Calculated properties

| Crystal | Case | Functional | Remark | Polarization switching barrier [meV per formula unit] | Energy offset of the reversed-polarization state from the starting state, without dopant migration [meV per formula unit] |
|---|---|---|---|---|---|
| polar o-HfO2 (Pca21) with 12.5% Y on the cation sublattice in adjacent-site clusters and 3.12% compensating vacancies on the O sublattice | no applied stress, Hf28Y4O62 supercell, polarization reversed uniformly by way of the tetragonal phase | PBEsol | not checked against measurements | 32.9 | 17.2 |